Computed values

We ran DFT-PBEsol on the (11-20) rhombohedral Pd2AgCuIn surface [R3m] (film thickness 8.7 Å) (remark: doubtful: the cells may differ in a second way, such as a distortion that only some of them made, so their differences needn't come from the stated change) and found that its density of states within about 0.2 eV of the Fermi energy is 0.449 states/eV per atom.

We ran DFT (r2SCAN) on tetragonal TaRuCo2 [I4/mmm] and found that its density of states within about 0.2 eV of the Fermi energy is 0.706 states/eV per atom, its average Fermi velocity is 3.375 10⁵ m/s, its modulus of rigidity (Hill average) is 142.2 GPa, its polycrystalline Young's modulus (Hill) is 364.0 GPa, its second-order elastic constant C11 is 396.7 GPa and its second-order elastic constant C12 is 257.8 GPa.

We ran SOGGA on the (100) surface of WMo10 [C2/m] (14.3 Å film) and found that its density of states within about 0.2 eV of the Fermi energy is 0.755 states/eV per atom.

We ran HSE12s on the (10-10) surface of Zr3PtCu2Al3 [P-62m] (17.0 Å film) and found that its density of states within about 0.2 eV of the Fermi energy is 0.424 states/eV per atom.